{"formula": "ScNb2VB4", "sg": "Amm2, no. 38", "case": "(010) slab, 5.0 Å thick", "xc": "MACE-MPA-0 (machine-learned potential)", "surface formation energy [J m-2]": 2.81}
{"formula": "Sb2Te3", "sg": "Pnma, no. 62", "case": "neutral V_Sb (6-fold site), supercell of 40 atoms, under antimony-rich conditions", "xc": "DFT-LDA", "remark": "doubtful: it includes the strain energy of another functional's geometry", "defect formation enthalpy ΔHf [eV]": 1.51}
{"formula": "GaAlN2", "sg": "P3m1, no. 156", "case": "In_Ga, substituted fraction x = 1/9", "xc": "GGA-PBE", "lattice parameter a [Å]": 3.191, "cell parameter along the c axis [Å]": 5.181, "⟨d⟩ from the doped site to its 4 NNs [Å]": 2.117, "lattice volume change on a per-atom basis [%]": 1.869}
{"formula": "LuGa3", "case": "film with its surfaces parallel to the (111) planes, roughly 10 Å in thickness, outermost Ga sites occupied by Tl", "xc": "GGA-PBEsol", "work function [eV]": 3.88}
{"formula": "TiSiN2O", "sg": "Cc, no. 9", "case": "neutral V_O, 30-atom supercell", "xc": "PBE0", "calculated largest energy gap near the Fermi level [eV]": 3.545, "calculated highest occupied to lowest unoccupied eigenvalue gap [eV]": 3.545}
{"formula": "Sb4SeS3I4", "sg": "Pm", "xc": "PBE+D3", "cell volume per atom [Å3/atom]": 31.1}
{"formula": "Zn3STe2", "sg": "P3m1, no. 156", "case": "(11-20) slab, 6.2 Å thick", "xc": "HSE06@PBE", "calculated direct gap Eg,dir [eV]": 2.771}
{"formula": "MoWS6", "sg": "P4cc, no. 103", "xc": "r²SCAN+D3(BJ)", "formation enthalpy [eV/atom]": -0.49}
{"formula": "Ge2SSe", "sg": "Pmn21", "case": "neutral Se-on-S antisite, under +2.4% of biaxial strain in the (010) plane (on the ordered crystal's own axes), 32-atom cell, from the pure elements", "xc": "DFT-LDA", "remark": "doubtful: it includes the strain energy of another functional's geometry", "defect formation enthalpy ΔHf [eV]": 0.17}
{"formula": "ThTi2O6", "sg": "C2/m, no. 12", "case": "(010) slab, 5.7 Å thick", "xc": "GGA-PBEsol", "E_vac − E_VBM [eV]": 6.04}
{"formula": "YSc2In2N5", "sg": "Imm2, no. 44", "xc": "GGA-PBE", "cell volume per atom [Å3/atom]": 12.8}
{"formula": "Sn2CGe", "sg": "R3m, no. 160", "case": "Nb_Sn (3-fold site), substituted fraction x = 1/14", "xc": "GGA-PBE", "remark": "doubtful: it includes the strain energy of another functional's geometry", "substitution energy E_sub [eV]": -0.04}
{"formula": "GeBiSbTe4", "case": "neutral V_Te (next to 3 Bi and 3 Ge) in a sheet, 28-atom supercell", "xc": "HSE06@PBE", "calculated largest energy gap near the Fermi level [eV]": 0.511, "calculated highest occupied to lowest unoccupied eigenvalue gap [eV]": 0.177}
{"formula": "InN", "case": "film with its surfaces parallel to the (11-20) planes, ≈7-Å-thick layer", "xc": "PBE0@PBE", "calculated band gap [eV]": 1.67}
{"formula": "alpha-cristobalite SiO2", "case": "(100) slab, 5.0 Å thick", "measured": "SiO2 (amorphous): ionisation energy 9.4 eV", "xc": "HSE06@PBE", "E_vac − E_VBM [eV]": 9.92}
{"formula": "FeCo2NiB2", "sg": "Cm, no. 8", "xc": "GGA-PBEsol", "formation enthalpy [eV/atom]": -0.30}